We ran r2SCAN meta-GGA on a (210) slab of ordered ScHf0.75Zr0.25Fe4 (space group P-43m) and found that its surface energy is 2.45 J/m².

We ran r2SCAN meta-GGA on a (001) slab of manganese rhenium nitride Mn31ReN32 (space group Pm-3m) and found that its surface energy is 0.91 J/m².

We ran r2SCAN meta-GGA on a (512) slab of gallium sulfide Ga2S3 (space group C2/m) (remark: perhaps lowered by a distortion) and found that its surface energy is 0.35 J/m².

We ran r²SCAN+rVV10 on a (010) slab of MgLi2GeSe4 (space group Pmn2_1) and found that its surface energy is 0.31 J/m².

We ran r2SCAN meta-GGA on the (11-1) surface of Ag2Ga2SeS3 (space group C2) and found that its surface energy is 0.43 J/m².

When a (110) slab of niobium nickel silicide Nb3Ni2Si (space group Fd-3m) (ISPIN = 1) is calculated with r2SCAN meta-GGA, the surface energy is 2.58 J/m².

We ran GGA-PBEsol on a (21-30) slab of intermetallic LaCo2Al9 (space group P6/mmm) (ISPIN = 1) and found that its surface energy is 1.52 J/m².

We ran r2SCAN meta-GGA on a (20-21) slab of tantalum rhenium nitride Ta4ReN3 (space group P-6m2) and found that its surface energy is 2.70 J/m².

We ran r2SCAN meta-GGA on a (10-1) slab of Sc6C4O (space group C2/m) and found that its surface energy is 1.38 J/m².

We ran r²SCAN+rVV10 on a (100) slab of WTeSe (space group Pnnm) and found that its surface energy is 0.19 J/m².

We ran r2SCAN meta-GGA on a (110) slab of ordered Ta0.4Nb0.6Re (space group P4/mmm) and found that its surface energy is 3.27 J/m².

When a (10-11) slab of Fe2P-type Pt2Ge is calculated with r2SCAN meta-GGA, the surface energy is 1.29 J/m².

We ran r2SCAN meta-GGA on a (114) slab of intermetallic MgPt4Ga (space group I4/mmm) and found that its surface energy is 1.49 J/m².

When a (211) slab of Ag2RaGeS4 (space group Ama2) is calculated with r²SCAN+rVV10 (remark: may be polar), the surface energy is 0.65 J/m².

When a (111) slab of zirconium arsenide Zr3As (space group P4_2/n) is calculated with r2SCAN meta-GGA, the surface energy is 1.75 J/m².

When a (111) slab of thorium mercury telluride Th2HgTe (space group Fm-3m) is calculated with r²SCAN+rVV10 (remark: perhaps lowered by a distortion), the surface energy is 0.93 J/m².